Simulation summary

tetragonal lanthanum oxychloride (#129) by PBEsol+SOC → bulk modulus B0 80 GPa
SrAlGeH (#156) by DFT-PBE → bulk modulus B0 47 GPa
Ba3Y2O6 (#139) by DFT-PBEsol → bulk modulus B0 92 GPa
Au3AgSn4 (#51) by MACE-MPA-0 (machine-learned potential) → bulk modulus B0 66 GPa
Ti4AlGeC2 (#187) by PET-OMat-S (machine-learned potential) → bulk modulus B0 144 GPa
TiCoAl2 (#156) by EAM (force field) (remark: doubtful: it relaxed to a cell whose proportions differ from the given one's by over 8%) → bulk modulus B0 89 GPa
Pb2NiMoO6 (#225) by PET-OMat-S (machine-learned potential) → bulk modulus B0 139 GPa
Ba2TaSnO6 (#123) by DFT-PBEsol → bulk modulus B0 135 GPa
ZrNiSi4 (#166) by MACE-MPA-0 (machine-learned potential) → bulk modulus B0 107 GPa
HgZnSeTe (#160) by Stillinger-Weber (force field) → bulk modulus B0 56 GPa
MgZnGe2O6 (R3) by DFT-PBEsol → bulk modulus B0 177 GPa
InAl6P2Sb5 (R3m) by MACE-MPA-0 (machine-learned potential) → bulk modulus B0 58 GPa
Ti4C3Si MAX phase by PET-MAD-S 1.6 (machine-learned potential) → bulk modulus B0 191 GPa
VWC2 (Pmm2) by MACE-MPA-0 (machine-learned potential) → bulk modulus B0 398 GPa
Co3PdSi4 (R3) by GFN1-xTB (tight binding) → bulk modulus B0 163 GPa
rock-salt VC (Fm-3m) by DFT (LDA) → bulk modulus B0 350 GPa